Calculated properties

Within ωB97M-V//ωB97X-D3(BJ), the gas-phase dissociation ZrF3(NMe2)⁺ → ZrF3 + NMe2⁺ (rearranged) (remark: not checked against measurements) is found to have a dissociation energy at 0 K of 1.15 eV. the gas-phase dissociation CrCp(OH)⁺ → Cr(OH)⁺ + Cp was studied in ωB97M-V//ωB97X-D3(BJ) (remark: not checked against measurements), where its dissociation energy at 0 K equals 4.24 eV. Within ωB97M-V//ωB97X-D3(BJ), the gas-phase dissociation SiF2(SMe)⁺ → SiF2 + SMe⁺ (rearranged) (remark: not checked against measurements) is found to have a dissociation energy at 0 K of 1.88 eV. Within ωB97M-V//ωB97X-D3(BJ), the gas-phase dissociation S(OEt)2⁻ → S(OEt) + OEt⁻ (remark: not checked against measurements) is found to have a dissociation energy at 0 K of 1.17 eV. Within ωB97M-V//ωB97X-D3(BJ), the gas-phase dissociation CoCp(CO)(OH2)⁺ → Co(CO)(OH2)⁺ + Cp (remark: not checked against measurements) is found to have a dissociation energy at 0 K of 2.80 eV. the gas-phase dissociation Co(CO)2(NO)(NMe3)⁺ → Co(CO)2(NMe3) + NO⁺ was studied in ωB97M-V//ωB97X-D3(BJ) (remark: not checked against measurements; far from the other functionals; spin-contaminated), where its dissociation energy at 0 K equals 4.65 eV. the gas-phase dissociation Hf(CF3)(NMe2)3⁺ (rearranged) → Hf(NMe2)3⁺ + CF3 was studied in ωB97M-V//ωB97X-D3(BJ) (remark: not checked against measurements), where its dissociation energy at 0 K equals 3.07 eV. Within ωB97M-V//ωB97X-D3(BJ), the gas-phase dissociation Fe(dmbd)(CO)3⁻ (rearranged) → Fe(dmbd)(CO)2⁻ + CO (dmbd: 2,3-dimethylbutadiene) (remark: not checked against measurements; the double hybrid and the other functionals disagree) is found to have a dissociation energy at 0 K of 0.66 eV. Within ωB97M-V//ωB97X-D3(BJ), the gas-phase dissociation MgCp(OSiMe3)⁻ → MgCp + OSiMe3⁻ (remark: not checked against measurements) is found to have a dissociation energy at 0 K of 2.25 eV. Within ωB97M-V//ωB97X-D3(BJ), the gas-phase dissociation TeMe(NHtBu)⁻ → Te(NHtBu)⁻ + CH3 (remark: not checked against measurements) is found to have a dissociation energy at 0 K of 0.61 eV. Within ωB97M-V//ωB97X-D3(BJ), the gas-phase dissociation TiCl3(hfac)⁻ → TiCl3 + hfac⁻ (hfac: hexafluoroacetylacetonato) (remark: not checked against measurements; far from the other functionals) is found to have a dissociation energy at 0 K of 2.78 eV. Within ωB97M-V//ωB97X-D3(BJ), the gas-phase dissociation SeMe(NHtBu)⁻ (in loosely held pieces) → SeMe⁻ + NHtBu (remark: not checked against measurements; the ion is at best metastable) is found to have a dissociation energy at 0 K of 0.55 eV. Within ωB97M-V//ωB97X-D3(BJ), the gas-phase dissociation SeH(OSiMe3)⁺ → Se(OSiMe3) + H⁺ (remark: not checked against measurements) is found to have a dissociation energy at 0 K of 8.14 eV. Within ωB97M-V//ωB97X-D3(BJ), the gas-phase dissociation ScCp2(SH)⁺ → ScCp(SH) + Cp⁺ (remark: not checked against measurements) is found to have a dissociation energy at 0 K of 4.73 eV. the gas-phase dissociation Y(NH2)(NMe2)2⁺ → Y(NMe2)2 + NH2⁺ was studied in ωB97M-V//ωB97X-D3(BJ) (remark: not checked against measurements), where its dissociation energy at 0 K equals 8.35 eV. the gas-phase dissociation TeCl(NHtBu)⁺ → Te(NHtBu)⁺ + Cl was studied in ωB97M-V//ωB97X-D3(BJ) (remark: not checked against measurements; a ground state's spin is unsure; spin-contaminated; the ion is at best metastable), where its dissociation energy at 0 K equals 2.45 eV.